| compound | symmetry | case | theory | result |
|---|---|---|---|---|
| ZrMo3Te6I2 | P63/mmc, no. 194 | - | HSE06 hybrid DFT | calculated bandgap 0.4 eV |
| NaAlSnP2 | Pnma, no. 62 | (001) surface plane | r²SCAN+rVV10 | surface energy per unit area 0.4 J/m^2 |